- Cs4SnPbSb4 in I222: LDA highest zone-center phonon frequency of the computed cell 174.1 cm⁻¹, Cs2SnSb2–Cs2PbSb2 mixing energy (Ibam endmembers as reference) 0.223 meV/atom
- zinc-blende CdS: r2SCAN highest zone-center phonon frequency of the computed cell 286.3 cm⁻¹
- monoclinic KNaIn2Br4 in P2/m: LDA highest zone-center phonon frequency of the computed cell 160.7 cm⁻¹
- PtBr2 in P21/c: PBEsol highest zone-center phonon frequency of the computed cell 249.3 cm⁻¹
- Be4Br6ICl in P1: r²SCAN+D3(BJ) highest zone-center phonon frequency of the computed cell 616.5 cm⁻¹, Be2Br3I–Be2Br3Cl mixing energy (Cm endmembers as reference) 2.759 meV/atom
- triclinic Ge4AsP3Se4 in P1: r²SCAN+D3(BJ) highest zone-center phonon frequency of the computed cell 417.6 cm⁻¹, GeAsSe–GePSe mixing energy (C2/m endmembers as reference) 3.198 meV/atom
- trigonal CaRu2S6 in P-31m: PBEsol highest zone-center phonon frequency of the computed cell 400.0 cm⁻¹
- triclinic ordered Si0.75Ge0.25O2 in P1: MACE-MPA-0+D3(BJ) (machine-learned potential) highest zone-center phonon frequency of the computed cell 1103 cm⁻¹
- tetragonal K2MgGeS4 in I-42m: r2SCAN highest zone-center phonon frequency of the computed cell 401.0 cm⁻¹
- monoclinic In5Al2GaN8 in Cm: PET-OMAD-S (machine-learned potential) highest zone-center phonon frequency of the computed cell 697.1 cm⁻¹, In5Al3N8–In5Ga3N8 mixing energy (Cm endmembers as reference) 0.262 meV/atom
- rhombohedral KRhTeSe in R3m: r2SCAN highest zone-center phonon frequency of the computed cell 214.5 cm⁻¹, KRhSe2–KRhTe2 mixing energy (R-3m endmembers as reference) 5.010 meV/atom
- rhombohedral GdAgO2 in R-3m: HSE06 highest zone-center phonon frequency of the computed cell 598.1 cm⁻¹, largest local magnetic moment (spin contribution) 6.935 μB